DFT results

Crystal	Symmetry	Method	Mean atomic volume [A^3/atom]
trigonal BeZn₃SSe₃	P3m1	r2SCAN+D4	20.4